Simulation summary

Compound  Space group  Case  measured  Method  Remark  Formation energy [eV/atom]
ScTaO4 (scandium tantalate)  No. 115  -  -  PBEsol  -  -3.13
PbHgSSe  No. 156  -  -  LDA  -  -0.27
Ta2WSi3C6  No. 156  -  -  AM05  doubtful: it includes the strain energy of another functional's geometry  0.15
IrRhAl  No. 47  -  -  PBEsol  -  0.03
TaNbO5  No. 107  -  -  PBE  doubtful: it includes the strain energy of another functional's geometry  -2.63
LaAlSi  No. 109  -  -  LDA  doubtful: it includes the strain energy of another functional's geometry  -0.69
LaTiNO2  No. 51  -  -  PBE  -  -2.68
La2Ni8AlGa  No. 187  -  -  PBEsol  -  -0.42
Y2Mn2AlB2  No. 15  -  -  PBE  -  -0.31
In2S2Se  No. 9  -  -  PBE+D4  doubtful: it includes the strain energy of another functional's geometry  -0.60
SnSSe  No. 156  P3m1-type order, 40% pairs of dissimilar atoms  -  rev-vdW-DF2  -  -0.41
ZrMoS4  No. 10  -  -  r2SCAN  doubtful: it includes the strain energy of another functional's geometry  -1.16
Sr2NbSnO6  No. 83  -  -  PW91  doubtful: it includes the strain energy of another functional's geometry  -2.59
Sr2SnZrO6  P4/mmm  -  -  MACE-MPA-0 (machine-learned potential)  -  -2.85
SnGe2HfO8  No. 35  -  -  PBEsol  -  -2.19
TaMn6Al3As3  No. 187  -  -  PBEsol  -  -0.25
Sb4Se3Te3  No. 12  -  -  r2SCAN+rVV10  doubtful: it includes the strain energy of another functional's geometry  -0.18
In2Ga2AsSb3  No. 25  -  -  r2SCAN+D3(BJ)  doubtful: it includes the strain energy of another functional's geometry  -0.23
TaRuN2  No. 194  -  -  PET-OMat-S (machine-learned potential)  -  -0.36
In2GaAlN4  No. 6  -  -  LDA  doubtful: it includes the strain energy of another functional's geometry  -0.77
Ba2FeTaO6 (barium iron tantalate)  No. 123  -  -  LAK  not the ground state; doubtful: it includes the strain energy of another functional's geometry  -2.95
Sc2V3BiO9  No. 36  -  -  PBE+U  -  -2.76
BiSb (bismuth antimonide)  No. 123  initial symmetry Pm  -  WC  doubtful: it includes the strain energy of another functional's geometry  0.05
hexagonal yttrium oxide  No. 164  -  Y2O3 (cubic, Ia-3): formation enthalpy -455.4 kcal/mol (298 K)  AM05  doubtful: it includes the strain energy of another functional's geometry  -3.49